At the HSE06+D3(BJ) level, 2H-tantalum(IV) sulfide shows a DOS near E_F (about ±0.2 eV) of 0.611 states/eV per atom and a total energy with respect to the P42/mnm structure of -199.4 meV atom⁻¹. At the r2SCAN level, monoclinic HfZrI₄Cl₂ in C2, No. 5 (biaxially strained by -1% in the (001) plane) (remark: doubtful) shows a DOS near E_F (about ±0.2 eV) of 0.320 states/eV per atom. At the HISS level, A15 Nb3Al in Pm-3n (at 3 GPa) shows a DOS near E_F (about ±0.2 eV) of 1.212 states/eV per atom. At the revTPSS level, tetragonal Ta₅W₂ in I4/mmm, No. 139 shows a DOS near E_F (about ±0.2 eV) of 0.950 states/eV per atom. At the PBEsol level, tetragonal Au₅Cu₃ in I4mm, No. 107 (external pressure of 4 GPa) shows a DOS near E_F (about ±0.2 eV) of 0.273 states/eV per atom. According to rev-vdW-DF2, cubic niobium metal in Im3̄m, No. 229 (uniaxial strain ∥ [001]: -3%, transverse dimensions constant) has a DOS near E_F (about ±0.2 eV) of 1.508 states/eV per atom, a mean carrier speed at the Fermi energy of 5.616 10⁵ m/s, an elastic strain energy of 13.02 meV atom⁻¹ and a uniaxial stress σ (positive in tension) of -7.996 GPa. At the BLYP level, Mo3Cr2 in P4/mmm shows a DOS near E_F (about ±0.2 eV) of 0.606 states/eV per atom. According to SCAN+rVV10, Pt2In in I4/mmm (at 15 GPa) has a DOS near E_F (about ±0.2 eV) of 0.366 states/eV per atom, a mean carrier speed at the Fermi energy of 8.333 10⁵ m/s and a H − H(P63/mmc) of 42.11 meV atom⁻¹. According to r2SCAN, monoclinic Nb₆Si₂BC in C2/m, No. 12 (using the Zr₆Si₂BC cell parameters) has a DOS near E_F (about ±0.2 eV) of 0.516 states/eV per atom. According to r2SCAN, cubic TiCr₂ in Fd3̄m, No. 227 (uniaxial strain ∥ [111]: +2.4%, transverse dimensions constant) (remark: doubtful: the k-mesh, or the interpolation on it, may be too coarse) has a DOS near E_F (about ±0.2 eV) of 0.507 states/eV per atom. According to revTPSS, tetragonal Zn₂SnSiBi₄ in I4̄, No. 82 has a DOS near E_F (about ±0.2 eV) of 0.078 states/eV per atom. At the r2SCAN level, Ta2Mo2CN3 in P3m1 (-0.5% uniaxial strain along [0001]) shows a DOS near E_F (about ±0.2 eV) of 0.305 states/eV per atom, an elastic strain energy of 0.608 meV atom⁻¹ and a uniaxial stress σ (positive in tension) of -3.500 GPa. According to PBEsol, tetragonal Cd₆LaSc in P4/mmm, No. 123 (biaxially strained by +1.6% in the (001) plane) has a DOS near E_F (about ±0.2 eV) of 0.410 states/eV per atom, an elastic strain energy of 1.692 meV atom⁻¹ and a direction-averaged in-plane stress σ_ip (positive for tension) of 0.853 GPa. At the LDA level, orthorhombic Mo₂IrPt₅ in Amm2, No. 38 (biaxially strained by -1% in the (001) plane) shows a DOS near E_F (about ±0.2 eV) of 0.838 states/eV per atom. At the r2SCAN level, rhombohedral YZr₂Co₄Zn in R3̄m, No. 166 shows a DOS near E_F (about ±0.2 eV) of 0.609 states/eV per atom, a DOS spin polarization near E_F of -2.87 % and a largest atomic spin magnetic moment of 1.220 μB. According to mBEEF, orthorhombic Ta₃Ru₄Cu in Pmmm, No. 47 (under uniaxial strain of +2% in the [001] direction) has a DOS near E_F (about ±0.2 eV) of 0.301 states/eV per atom. At the LDA level, tetragonal IrPt in I4₁/amd, No. 141 (using the IrCo cell parameters) shows a DOS near E_F (about ±0.2 eV) of 0.828 states/eV per atom and a mean carrier speed at the Fermi energy of 5.960 10⁵ m/s. At the PBEsol level, BaO4 in P2/m (on the lattice of SrO4) (remark: doubtful: a missing or small moment may come from starting with too little spin, or none) shows a DOS near E_F (about ±0.2 eV) of 1.201 states/eV per atom. According to r2SCAN, W2CoNiAl4 in P4/mmm has a DOS near E_F (about ±0.2 eV) of 0.385 states/eV per atom. According to r2SCAN, tetragonal Pt₅PbP in P4/mmm, No. 123 (biaxially strained by +2.4% in the (110) plane, cell otherwise fixed) has a DOS near E_F (about ±0.2 eV) of 0.339 states/eV per atom, an elastic strain energy of 23.83 meV atom⁻¹ and a direction-averaged in-plane stress σ_ip (positive for tension) of 8.959 GPa. According to PBEsol, rhombohedral Rh₂CoRuAl₄ in R3̄m, No. 166 has a DOS near E_F (about ±0.2 eV) of 0.188 states/eV per atom, a VRH shear modulus G of 124.2 GPa, a Young's modulus (Voigt–Reuss–Hill average) of 311.3 GPa, an elastic modulus C11 of 378.1 GPa, an elastic modulus C12 of 127.5 GPa and an elastic modulus C13 of 122.9 GPa. At the optB88-vdW level, tetragonal BaRhIrSn₂ in I4̄m2, No. 119 (biaxially strained by -1.2% in the (100) plane) shows a DOS near E_F (about ±0.2 eV) of 0.447 states/eV per atom. At the v2-sregTM level, tetragonal YFe₂GeP in I4mm, No. 107 shows a DOS near E_F (about ±0.2 eV) of 0.545 states/eV per atom. According to r2SCAN+rVV10, trigonal PtSeTe in P3m1, No. 156 has a DOS near E_F (about ±0.2 eV) of 0.303 states/eV per atom and a mean carrier speed at the Fermi energy of 5.085 10⁵ m/s. According to r2SCAN, Pd2CuIn in P4/mmm has a DOS near E_F (about ±0.2 eV) of 0.214 states/eV per atom, a mean carrier speed at the Fermi energy of 6.696 10⁵ m/s, a VRH shear modulus G of 57.04 GPa, a Young's modulus (Voigt–Reuss–Hill average) of 152.2 GPa, an elastic modulus C11 of 206.4 GPa and an elastic modulus C12 of 118.1 GPa. According to HSE06, rhombohedral Pt₃Mn₄ in R3, No. 146 (external pressure of 15 GPa) (remark: not the ground state) has a DOS near E_F (about ±0.2 eV) of 0.401 states/eV per atom, a DOS spin polarization near E_F of -33.31 % and a largest atomic spin magnetic moment of 4.215 μB. At the PBEsol level, tetragonal V₅MoC₄ in P4/m, No. 83 shows a DOS near E_F (about ±0.2 eV) of 0.495 states/eV per atom, a VRH shear modulus G of 177.4 GPa, a Young's modulus (Voigt–Reuss–Hill average) of 447.8 GPa, an elastic modulus C11 of 567.5 GPa, an elastic modulus C12 of 195.3 GPa and an elastic modulus C13 of 194.1 GPa. According to r2SCAN, orthorhombic LaGaAsBi in C222₁, No. 20 (external pressure of 1 GPa) has a DOS near E_F (about ±0.2 eV) of 0.076 states/eV per atom. According to PBEsol, orthorhombic Ba₂TiSTe₂Se in Immm, No. 71 has a DOS near E_F (about ±0.2 eV) of 0.174 states/eV per atom. According to AM05, monoclinic dimolybdenum trisulfide in P2₁/m, No. 11 (biaxially strained by +0.75% in the (001) plane) (remark: doubtful: the average over energy may be far from the value at the Fermi level itself, and can even change the other way) has a DOS near E_F (about ±0.2 eV) of 0.446 states/eV per atom. At the r2SCAN level, LaCo2B2 in I4/mmm (-1.5% uniaxial strain along [001]) shows a DOS near E_F (about ±0.2 eV) of 0.400 states/eV per atom, an elastic strain energy of 1.559 meV atom⁻¹ and a uniaxial stress σ (positive in tension) of -2.569 GPa. According to r2SCAN+SOC, RuB in Immm has a DOS near E_F (about ±0.2 eV) of 0.296 states/eV per atom and a mean carrier speed at the Fermi energy of 6.471 10⁵ m/s.